Au2 Mg1 Y1 (space group P6₃/mmc, no. 194), (101̄0) slab, 12.0 Å thick
functional: PBEsol
γ_surf: 1.51 J m⁻²

In1 Li1 O6 Si2 (space group C2/c, no. 15), (001) slab, 10.1 Å thick
functional: mBEEF
remark: doubtful: it includes the strain energy of another functional's geometry
γ_surf: 1.36 J m⁻²

Al1 Na1 Se2 (space group I4/mcm, no. 140), (100) slab, 7.5 Å thick
functional: SevenNet-l3i5 (machine-learned potential)
γ_surf: 0.09 J m⁻²

Mg5 Rh6 Sn1 (space group Cmmm, no. 65), (010) slab, 19.7 Å thick
functional: rev-vdW-DF2
remark: doubtful: it includes the strain energy of another functional's geometry
γ_surf: 1.71 J m⁻²

La1 Mg1 Sn1 (space group I4/mmm, no. 139), (001) slab, 8.2 Å thick
functional: r2SCAN
γ_surf: 0.59 J m⁻²

BaSrPdAl (space group R3m), (11-20) surface, 11.0 Å film
functional: PET-OMat-S (machine-learned potential)
γ_surf: 0.42 J m⁻²

tetragonal CePdAl₃, (100) slab, 8.5 Å thick
functional: HSE06
remark: doubtful: it includes the strain energy of another functional's geometry
γ_surf: 1.53 J m⁻²

Ag1 In3 La2 (space group P3m1, no. 156), (112̄0) slab, 7.3 Å thick
functional: PBEsol
remark: doubtful: the cells may differ in a second way, such as a distortion that only some of them made, so their differences needn't come from the stated change
γ_surf: 1.03 J m⁻²

Mn1 Ta2 W1 (space group Fm3̄m, no. 225), (110) slab, 8.8 Å thick
functional: HSE06
remark: doubtful: it includes the strain energy of another functional's geometry
γ_surf: 2.26 J m⁻²

Mo1 Ru6 (space group C2/m, no. 12), (001) slab, 11.9 Å thick
functional: MS1
remark: doubtful: it includes the strain energy of another functional's geometry
γ_surf: 3.20 J m⁻²

Au1 Mo1 V2 (space group P4/mmm, no. 123), (110) slab, 11.0 Å thick
functional: r2SCAN
γ_surf: 2.14 J m⁻²

Co1 Ir2 Mn1 (space group I4̄m2, no. 119), (100) slab, 5.5 Å thick
functional: PBEsol
remark: doubtful
γ_surf: 3.16 J m⁻²

F6 Mn1 Pt1 (space group R3̄, no. 148), (101̄0) slab, 7.6 Å thick
functional: PBEsol
remark: not the ground state
γ_surf: 0.51 J m⁻²

Nb1 Sb1 Zr1 (space group I4/mmm, no. 139), (001) slab, 22.3 Å thick
functional: PBEsol
γ_surf: 1.11 J m⁻²

S1 Te1 Y2 (space group R3m, no. 160), (112̄0) slab, 4.0 Å thick
functional: PBEsol
γ_surf: 0.95 J m⁻²

Cs2 Hg1 K2 Sb2 (space group R3̄m, no. 166), (112̄0) slab, 6.1 Å thick
functional: HSE06
γ_surf: 0.17 J m⁻²

Ni4 Rh1 (space group I4/m, no. 87), (110) slab, 7.9 Å thick
functional: HSE06
remark: doubtful: it includes the strain energy of another functional's geometry
γ_surf: 1.77 J m⁻²

Ge2 In4 Sr3 (space group C2/m, no. 12), (010) slab, 9.2 Å thick
functional: WC
remark: doubtful: it includes the strain energy of another functional's geometry
γ_surf: 0.80 J m⁻²

Pt2 Rh1 Ru5 (space group P3m1, no. 156), (112̄0) slab, 6.8 Å thick
functional: r2SCAN+SOC
remark: doubtful: it includes the strain energy of another functional's geometry
γ_surf: 3.01 J m⁻²

SnHg3Se4 (space group I-42m), (100) surface, 6.3 Å film
functional: r2SCAN
γ_surf: 0.19 J m⁻²

Ti3MoC3 (space group Cmcm), (001) surface, 8.6 Å film
functional: PBEsol
γ_surf: 1.93 J m⁻²

Sr2RuGa3 (space group P63/mmc), (10-10) surface, 9.9 Å film
functional: HSE06
remark: doubtful: it includes the strain energy of another functional's geometry
γ_surf: 0.69 J m⁻²

Cs2 Hg1 Sn1 Te4 (space group I4̄2m, no. 121), (100) slab, 4.5 Å thick
functional: r2SCAN+D3(BJ)
γ_surf: 0.27 J m⁻²

Ni2 Ti3 W1 (space group P4/mmm, no. 123), (110) slab, 4.4 Å thick
functional: PBEsol
γ_surf: 2.22 J m⁻²

Al1 Hf6 Mo1 (space group I4/mmm, no. 139), (100) slab, 4.5 Å thick
functional: HSE06
remark: doubtful: it includes the strain energy of another functional's geometry
γ_surf: 1.75 J m⁻²

Fe4Co (space group Fmmm), (010) surface, 5.9 Å film
functional: SevenNet-l3i5 (machine-learned potential)
γ_surf: 2.63 J m⁻²

Mo2 Ni1 Ru3 (space group P6̄m2, no. 187), (112̄0) slab, 6.8 Å thick
functional: HSE06
remark: doubtful: it includes the strain energy of another functional's geometry
γ_surf: 2.62 J m⁻²

Sc2CuGa3 (space group P3m1), (11-20) surface, 8.4 Å film
functional: r2SCAN
γ_surf: 1.60 J m⁻²

In1 Pd3 (space group Pmmn, no. 59), (100) slab, 6.9 Å thick
functional: mBEEF
remark: doubtful: it includes the strain energy of another functional's geometry
γ_surf: 1.10 J m⁻²

MoMn2Ga (space group Fm-3m), (110) surface, 8.2 Å film
functional: PBEsol
γ_surf: 2.37 J m⁻²

t-HfO₂, (100) slab, 8.9 Å thick
functional: optB88-vdW
remark: doubtful: it includes the strain energy of another functional's geometry
γ_surf: 1.89 J m⁻²

As1 La2 Sb1 (space group P6₃/mmc, no. 194), (112̄0) slab, 4.4 Å thick
functional: r2SCAN
γ_surf: 0.80 J m⁻²